Compound & System & Method & Remark & Result \\
\hline
free pair of neutral helium and arsenic atoms & lowest-energy electronic solution found, vs. two non-interacting atoms & scalar-relativistic MP2 & not checked against measurements & energy relative to the separated atoms at R = 2.2 Å 0.566 eV; energy relative to the separated atoms at R = 2.4 Å 0.305 eV; energy relative to the separated atoms at R = 2.6 Å 0.160 eV; energy relative to the separated atoms at R = 2.8 Å 0.082 eV; energy relative to the separated atoms at R = 3 Å 0.040 eV \\
an isolated pair of neutral Be and Sn atoms & lowest electronic state found, relative to the separate atoms & scalar-relativistic CCSD(T) & not checked against measurements & energy relative to the separated atoms at R = 1.5 Å 6.460 eV; energy relative to the separated atoms at R = 1.6 Å 4.006 eV; energy relative to the separated atoms at R = 1.8 Å 1.088 eV; energy relative to the separated atoms at R = 2 Å -0.307 eV; energy relative to the separated atoms at R = 2.2 Å -0.926 eV \\
an isolated pair of neutral Mn and Lu atoms & lowest electronic state found, relative to the separate atoms & scalar-relativistic Hartree-Fock & not checked against measurements & energy relative to the separated atoms at R = 0.3 Å 9789.7 eV; energy relative to the separated atoms at R = 0.35 Å 6499.5 eV; energy relative to the separated atoms at R = 0.4 Å 4395.3 eV; energy relative to the separated atoms at R = 0.45 Å 3041.0 eV; energy relative to the separated atoms at R = 0.5 Å 2161.5 eV; energy relative to the separated atoms at R = 0.6 Å 1163.4 eV \\
free pair of neutral krypton and strontium atoms & lowest-energy electronic solution found, vs. two non-interacting atoms & scalar-relativistic CCSD(T) & not checked against measurements & energy relative to the separated atoms at R = 0.3 Å 8706.0 eV; energy relative to the separated atoms at R = 0.35 Å 5876.4 eV; energy relative to the separated atoms at R = 0.4 Å 4072.4 eV; energy relative to the separated atoms at R = 0.45 Å 2945.7 eV; energy relative to the separated atoms at R = 0.5 Å 2199.4 eV; energy relative to the separated atoms at R = 0.6 Å 1181.4 eV \\
free pair of neutral silicon and lanthanum atoms & lowest-energy electronic solution found, vs. two non-interacting atoms & scalar-relativistic PBE0 & not checked against measurements & energy relative to the separated atoms at R = 1.2 Å 69.40 eV; energy relative to the separated atoms at R = 1.3 Å 46.26 eV; energy relative to the separated atoms at R = 1.4 Å 30.19 eV; energy relative to the separated atoms at R = 1.5 Å 19.04 eV; energy relative to the separated atoms at R = 1.6 Å 11.51 eV; energy relative to the separated atoms at R = 1.8 Å 3.021 eV \\
an isolated pair of neutral K and Bi atoms & lowest electronic state found, relative to the separate atoms & scalar-relativistic PBE0 & not checked against measurements & energy relative to the separated atoms at R = 0.7 Å 750.8 eV; energy relative to the separated atoms at R = 0.8 Å 463.7 eV; energy relative to the separated atoms at R = 0.9 Å 299.8 eV; energy relative to the separated atoms at R = 1 Å 199.8 eV \\
an isolated pair of neutral Co and Rb atoms & lowest electronic state found, relative to the separate atoms & scalar-relativistic LDA & not checked against measurements & energy relative to the separated atoms at R = 2 Å -0.726 eV; energy relative to the separated atoms at R = 2.2 Å -1.180 eV; energy relative to the separated atoms at R = 2.4 Å -1.458 eV \\
free pair of neutral titanium and arsenic atoms & lowest-energy electronic solution found, vs. two non-interacting atoms & scalar-relativistic CCSD(T) & not checked against measurements & energy relative to the separated atoms at R = 0.6 Å 687.5 eV; energy relative to the separated atoms at R = 0.7 Å 415.6 eV; energy relative to the separated atoms at R = 0.8 Å 264.8 eV; energy relative to the separated atoms at R = 0.9 Å 170.5 eV; energy relative to the separated atoms at R = 1 Å 109.3 eV; energy relative to the separated atoms at R = 1.1 Å 69.61 eV \\